Computed values

Sb$_{10}$Se$_{3}$ (R$\bar{3}$m) was studied in r2SCAN+rVV10, where its electronic DOS in a window of about ±0.4 eV centered on the Fermi energy equals 0.160 states/eV per atom.